At the DFT (PBEsol) level, a platinum dopant on a gold site (PtAu) (next to 2 Au, 2 In and 3 Sn) in orthorhombic Au4InSn2 (space group Pbam) (substitution level 1/16) (remark: doubtful) shows a DOS within ~0.4 eV of EF of 0.328 states/eV per atom. At the HSEsol level, a sulfur dopant on a carbon site (SC) in hexagonal CNTa2 (space group P-6m2) (substitution level 1/8) shows a DOS within ~0.4 eV of EF of 0.352 states/eV per atom. At the DFT (PBEsol) level, a tin dopant on a bismuth site (SnBi) (site 1 of 2) in rhombohedral BaBiO3 (space group R-3) (substitution level 1/6) shows a DOS within ~0.4 eV of EF of 0.118 states/eV per atom. At the HISS level, Sc2SbTe (space group R-3m) shows a DOS within ~0.4 eV of EF of 0.399 states/eV per atom. According to N12, a neutral vanadium self-interstitial in hexagonal P3V5 (space group P63/mcm) (32-atom supercell) has a DOS within ~0.4 eV of EF of 0.869 states/eV per atom. At the DFT (PBEsol) level, Bi substituting for Ir (site 1 of 2) in Ir2Si (space group Pnma) (1 in 16) shows a DOS within ~0.4 eV of EF of 0.519 states/eV per atom. At the optB88-vdW level, a platinum dopant on a germanium site (PtGe) in orthorhombic Cu2GeSe3 (substitution level 1/5) shows a DOS within ~0.4 eV of EF of 0.301 states/eV per atom. According to r2SCAN+SOC, orthorhombic Al3Au2Hf2RhZr (space group Amm2) has a DOS within ~0.4 eV of EF of 0.467 states/eV per atom.